Formula	Space group	System	Method	Remark	Result	experiment
MgAl2SiSb4	I-4	H_{i} center	r2SCAN+rVV10, against HSE06's band edges	-	defect's donor level, below the conduction-band bottom 0.50 eV; defect's acceptor level, above the valence-band top 0.49 eV; defect's deepest level, from the nearer band edge 0.49 eV; formation energy of interstitial H⁺ at the valence-band top 1.15 eV	-
Al7Cr3Te14	P-3	-	r2SCAN+rVV10	-	exfoliation energy 15.1 meV/Å²	-
Li3YB2N4	P-3m1	-	DFT (r2SCAN)	-	electronic permittivity by r2SCAN 3.96	-
Li4Mo4N7	R3m	-	DFT (r2SCAN)	-	net magnetic moment 0.00 μB per atom	-
K4HgMo3O12	C2/c	-	DFT (r2SCAN)	-	formation energy -2.06 eV per atom	-
Ba5Al12SnO24	P3	-	hybrid DFT (HSE06)	-	theoretical least direct gap 5.37 eV; theoretical band gap with spin-orbit coupling 5.27 eV	-
titanium dioxide(B)	-	-	r2SCAN+rVV10	-	bulk modulus 203 GPa	TiO2 (tetragonal): bulk modulus = 215 GPa (single crystal, adiabatic, ultrasonic)
BiGaSe3	Ama2	-	an optimally tuned hybrid with spin-orbit coupling	-	theoretical band gap 1.60 eV	-
HfGaSb	P4/nmm	-	r2SCAN+rVV10	-	density 9.77 g/cm³; energy above competing phases 134 meV/atom; cohesive energy 4.57 eV/atom; states at Fermi level 0.68 per eV per atom	-
CsAsSe2	P2_1/c	-	DFT (r2SCAN)	-	shear modulus 7 GPa; Young's modulus 17 GPa	-
GaSi2C4P	I-42m	-	DFT (r2SCAN)	-	density 4.06 g/cm³; energy above competing phases 170 meV/atom; cohesive energy 5.86 eV/atom	-
Rb3Ta3W13S32	P-6m2	-	r2SCAN+rVV10	-	volume 23.8 Å³ per atom	-
Sc2BiSb	R-3m	(10-14) surface, slab: large	the study of adsorption in BEEF-vdW (on RPBE's structures)	-	spread of the adsorption energy of O over BEEF-vdW's ensemble 0.35 eV	-
sodium bismuth sulfide	P2/c	neutral Vac_{Bi} center	r2SCAN+rVV10	-	change of the net moment by a vacancy 0.00 μB	-
Ni7PdAl2	P4/m	-	DFT (r2SCAN)	-	largest atomic moment 0.54 μB; magnetisation 0.33 T; size of the spin polarisation at Fermi level 64 %; lead of parallel spins over the best other order 33 meV per magnetic atom	-
La3Ni4O12	R-3c	-	DFT (r2SCAN)	-	volume 11.4 Å³ per atom	-
orthorhombic lanthanum yttrium oxide	-	-	an estimate of Ce³⁺'s light (r2SCAN+U ΔSCF and a learned potential's force constants, scaled to measurement)	-	estimated energy of Ce³⁺'s 5d-4f emission 3.46 eV	-
La2W3O12	C2/c	-	hybrid DFT (HSE06)	-	formation energy -2.69 eV per atom	formation enthalpy = -4540 kJ/mol
MnFe3Ge4	R3	-	DFT (r2SCAN)	-	net magnetic moment 1.11 μB per atom	-
orthorhombic indium monosulfide	-	-	the study of doping limits (r2SCAN+rVV10, against HSE06's band edges)	-	p-type doping limit above the valence-band top 0.09 eV; n-type doping limit below the conduction-band bottom -0.30 eV	-
Na2Li7As3	P-3m1	-	optB86b-vdW	-	volume 15.7 Å³ per atom	-
Mg7MnInGa7Al8O32	P1	-	DFT (r2SCAN)	the magnetic order is undecided	largest atomic moment 4.10 μB; magnetisation 0.11 T; lead of parallel spins over the best other order 0.0 meV per magnetic atom	-
CoSbO4	P-42_1m	-	r2SCAN+U	-	magnetisation 0.00 T; lead of parallel spins over the best other order -52 meV per magnetic atom	-
Lu2TiTa2Si4	P2_1	-	DFT (r2SCAN)	-	density 9.40 g/cm³; energy above competing phases -4 meV/atom; cohesive energy 6.16 eV/atom; states at Fermi level 0.52 per eV per atom	-